DFT results

r²SCAN run on Y₆RhSe₅ in C2/m (remark: the magnetic order is undecided) finished: net magnetic moment = 0.05 μB per atom